## RbNi2O3 (P-1)
PBE+U results
magnetic moment: 0.5 Bohr magnetons per atom

## Sc4AlN5 (I4/mmm), [100] axis strained uniaxially by +2%
DFT-PBE results
energy difference ΔE with respect to the unstrained lattice: 4.787 meV atom⁻¹
uniaxial stress σ (positive in tension): 7.131 GPa